trigonal Mo₂Al₄O₉ in P3̄c1, No. 165, ion: Cu, by: interstitial, directions: 1 by r²SCAN+U (on a learned potential's structures, which DFT didn't relax again where its forces were small, with any size correction from that potential's own relaxations) → migration barrier for interstitial Cu along the easiest path 2.88 eV
4H-silicon carbide in P6₃mc, No. 186 by r²SCAN (on a learned potential's structures, which DFT didn't relax again where its forces were small, with any size correction from that potential's own relaxations) → migration barrier for interstitial Cu along the easiest path 1.65 eV
triclinic WO3 in P-1 by r²SCAN (on a learned potential's structures, which DFT didn't relax again where its forces were small, with any size correction from that potential's own relaxations) → migration barrier for interstitial Cu along the easiest path 0.63 eV
monoclinic Al₃GaO₆ in Pc, No. 7 by r²SCAN (on a learned potential's structures, which DFT didn't relax again where its forces were small, with any size correction from that potential's own relaxations) (remark: here with no correction for the supercell's size) → migration barrier for interstitial Cu along the easiest path 1.38 eV
rhombohedral Sn₃TiCa₄O₁₂ in R3̄, No. 148, ion: Cu, by: interstitial, directions: 1 by r²SCAN (on a learned potential's structures, which DFT didn't relax again where its forces were small, with any size correction from that potential's own relaxations) → migration barrier for interstitial Cu along the easiest path 2.11 eV
orthorhombic Ti₃Ba₆Te₂O₁₈ in Immm, No. 71, ion: Cu, by: interstitial, directions: 1 by r²SCAN (on a learned potential's structures, which DFT didn't relax again where its forces were small, with any size correction from that potential's own relaxations) → migration barrier for interstitial Cu along the easiest path 3.88 eV
hexagonal Be₃SrO₄ in P6̄2c, No. 190 by r²SCAN (on a learned potential's structures, which DFT didn't relax again where its forces were small, with any size correction from that potential's own relaxations) (remark: here with no correction for the supercell's size) → migration barrier for interstitial Cu along the easiest path 1.61 eV
orthorhombic HfCdBa₂O₅ in Ima2, No. 46, ion: Cu, by: interstitial, directions: 1 by r²SCAN (on a learned potential's structures, which DFT didn't relax again where its forces were small, with any size correction from that potential's own relaxations) (remark: here with no correction for the supercell's size) → migration barrier for interstitial Cu along the easiest path 1.00 eV